DFT results

PBEsol gives the (0 1 0) surface of Cd2Pb4S3Se3 (C2/m) (t_film = 6.2 Å) a work function of 4.3 eV.

r2SCAN predicts that the (100) surface of HfPd2Cu (I4/mmm) (5.9 Å film) has a work function of 4.3 eV.

r2SCAN gives the (110) surface of Ti3Ru (Fm-3m) (8.8 Å film) a ⟨dNN⟩ of 2.615 Å, a slab thickness d between the centres of the outermost atoms of 7.155 Å and a smallest interatomic separation of 2.510 Å.

PBEsol gives the (001) surface of NpSb (Fm-3m) (12.2 Å film) a ⟨dNN⟩ of 3.041 Å, a slab thickness d between the centres of the outermost atoms of 9.672 Å and a smallest interatomic separation of 3.005 Å.

r2SCAN gives CuCaO2 (Cmmm) a DOS within ~0.4 eV of EF of 0.272 states/eV per atom.

PBEsol+U predicts that BaSrNiMoO6 (F-43m) (remark: doubtful: it includes the strain energy of another functional's geometry) has a mixing energy relative to Ba2NiMoO6 and Sr2NiMoO6 in the Fm-3m structure of 5.504 meV/atom.

PBEsol gives Ge7S3Se4 (Cm) a unit cell dimension a of 6.664 Å, a lattice parameter b of 3.853 Å and a c-axis length of 22.79 Å.

HSE06 gives the (110) surface of Au8Ga2Sb (C2/m) (3.7 Å film) (remark: doubtful: it includes the strain energy of another functional's geometry) a surface energy per unit area of 0.7 J m-2.